| formula | space group | functional | remark | heat of formation [eV/atom] |
|---|---|---|---|---|
| tetragonal SnGe6Si | I-4 | HSE06 hybrid DFT | - | 0.03 |
| BaSrAg2Sb2Se6 | Pm | r2SCAN meta-GGA | - | -0.92 |
| tetragonal Pt2Rh5 | I4/mmm | r2SCAN+SOC | doubtful: it includes the strain energy of another functional's geometry | -0.01 |
| tetragonal In2AgCa3 | P4/mmm | vdW-DF-cx | doubtful: it includes the strain energy of another functional's geometry | -0.44 |